PBEsol+D3(BJ) predicts that Zn$_{3}$CdSb$_{8}$ (P1) (remark: doubtful: it includes the strain energy of another functional's geometry) has an alloy formation enthalpy from the Pna21 parent compounds ZnSb$_{2}$ and CdSb$_{2}$ of 4.704 meV per atom.

PBEsol+D3(BJ) predicts that ZnCdSb$_{4}$ (Pc) (remark: doubtful: it includes the strain energy of another functional's geometry) has an alloy formation enthalpy from the Pna21 parent compounds ZnSb$_{2}$ and CdSb$_{2}$ of 5.412 meV per atom.